DFT results

According to r²SCAN + harmonic transition-state theory, a Si DB backed by three N atoms near the interface of Si3N4 with the polar faces of GaN (5.1 Å into the amorphous Si3N4 from interface 2, the N face, (000-1), of GaN against Si3N4, total charge 0, reaction: Si-H + HF → Si-F + H2) (remark: one path at one site in one model; only H's modes are counted; no tunnelling; not checked against measurements) has a kinetic isotope effect on the forward rate, hydrogen over deuterium (at 125 °C) of 2.9, a kinetic isotope effect on the forward rate, hydrogen over deuterium (at 400 °C) of 2.0, a kinetic isotope effect on the reverse rate, hydrogen over deuterium (at 125 °C) of 2.7 and a kinetic isotope effect on the reverse rate, hydrogen over deuterium (at 400 °C) of 2.1.
At the r²SCAN + harmonic transition-state theory level, regular network Hf-O bond near the interface of a-In2O3 with an a-HfO2 overlayer (2.0 Å into the amorphous HfO2 from interface 1, total charge 0, reaction: among the atoms of Hf-O + HF, a step that breaks O-H and forms O-H) (remark: one path at one site in one model; a more direct path may be much lower; only H's modes are counted; no tunnelling; not checked against measurements) shows a kinetic isotope effect on the forward rate, hydrogen over deuterium (at 125 °C) of 1.5, a kinetic isotope effect on the forward rate, hydrogen over deuterium (at 400 °C) of 1.4, a kinetic isotope effect on the reverse rate, hydrogen over deuterium (at 125 °C) of 1.4 and a kinetic isotope effect on the reverse rate, hydrogen over deuterium (at 400 °C) of 1.4.
According to r²SCAN + harmonic transition-state theory, a Si dangling bond (backed by two Ge and one O) near the interface of HfO2/SiO2 on Si0.75Ge0.25(001) strained to Si (0.4 Å into the Si0.75Ge0.25 from interface 4, the lower (001) face of Si0.75Ge0.25 against SiO2, total charge 0, reaction: Si• + H2 → Si-H + H) (remark: one path at one site in one model; the released atom ends up bonded, not free; only H's modes are counted; no tunnelling; the same calculation in HSE06 missed its lab check) has a kinetic isotope effect on the forward rate, hydrogen over deuterium (at 125 °C) of 4.8 and a kinetic isotope effect on the forward rate, hydrogen over deuterium (at 400 °C) of 2.8.
At the r²SCAN + harmonic transition-state theory level, an N dangling bond (backed by two Si) near the interface of nitrided SiO2 on Si(110) (0.3 Å into the amorphous SiO2 from interface 2, total charge +1, reaction: among the atoms of N-H + H on an anion, a step that breaks Si-Si, Si-H, Si-H and N-H and forms Si-N, Si-Si and H-H) (remark: one path at one site in one model; a more direct path may be much lower; more than one step, with one saddle converged; a lower spin state wasn't relaxed; only H's modes are counted, with one too many at the saddle; no tunnelling; not checked against measurements) shows a kinetic isotope effect on the forward rate, hydrogen over deuterium (at 125 °C) of 0.9, a kinetic isotope effect on the forward rate, hydrogen over deuterium (at 400 °C) of 1.0, a kinetic isotope effect on the reverse rate, hydrogen over deuterium (at 125 °C) of 0.6 and a kinetic isotope effect on the reverse rate, hydrogen over deuterium (at 400 °C) of 0.9.
At the r²SCAN + harmonic transition-state theory level, an O vacancy near the interface of SiO2 on Si0.75Ge0.25(001) strained to Si (5.7 Å into the amorphous SiO2 from interface 1, total charge 0, reaction: Si-Si + H2 → Si-H + H-Si) (remark: one path at one site in one model; only H's modes are counted; no tunnelling; not checked against measurements) shows a kinetic isotope effect on the forward rate, hydrogen over deuterium (at 125 °C) of 2.3, a kinetic isotope effect on the forward rate, hydrogen over deuterium (at 400 °C) of 2.1, a kinetic isotope effect on the reverse rate, hydrogen over deuterium (at 125 °C) of 2.6 and a kinetic isotope effect on the reverse rate, hydrogen over deuterium (at 400 °C) of 1.9.
At the r²SCAN + harmonic transition-state theory level, an N dangling bond (backed by two Al and one Ga) near the interface of Si3N4 on the polar faces of Al0.25Ga0.75N (0.8 Å into the Al0.25Ga0.75N from interface 2, the N face, (000-1), of Al0.25Ga0.75N against Si3N4, total charge 0, reaction: N-H + H′2 → N-H′ + HH′) (remark: one path at one site in one model; an end point may not be fully relaxed; more than one step, with one saddle converged; only H's modes are counted; no tunnelling; not checked against measurements) shows a kinetic isotope effect on the forward rate, hydrogen over deuterium (at 125 °C) of 3.9 and a kinetic isotope effect on the forward rate, hydrogen over deuterium (at 400 °C) of 2.4.
At the r²SCAN + harmonic transition-state theory level, a Si dangling bond (backed by two Si and one O) near the interface of Al2O3 on Si(001) (0.6 Å into the Si from interface 2, the lower (001) face of Si against Al2O3, total charge 0, reaction: Si• + H2O → Si-OH + H) (remark: one path at one site in one model; a route with other bond changes is lower; the released atom ends up bonded, not free; only H's modes are counted; no tunnelling; not checked against measurements) shows a kinetic isotope effect on the forward rate, hydrogen over deuterium (at 125 °C) of 5.9 and a kinetic isotope effect on the forward rate, hydrogen over deuterium (at 400 °C) of 2.8.
According to r²SCAN + harmonic transition-state theory, an O vacancy in the interfacial region of orthorhombic Hf0.5Zr0.5O2(100) on amorphous SiO2 (1.8 Å into the amorphous SiO2 from interface 1, total charge 0, reaction: Si-Si + H2 → Si-H + H-Si) (remark: one path at one site in one model; only H's modes are counted; no tunnelling; not checked against measurements) has a kinetic isotope effect on the forward rate, hydrogen over deuterium (at 125 °C) of 1.8 and a kinetic isotope effect on the forward rate, hydrogen over deuterium (at 400 °C) of 1.9.